First-principles data

We ran HISS on LaScGa2 in P4/mmm (+1% uniaxial strain along [001], other dimensions held) and found that its electronic DOS in a window of about ±0.2 eV centered on the Fermi energy is 0.435 states/eV per atom and its ⟨v<sub>F</sub>⟩ is 5.333 10⁵ m/s.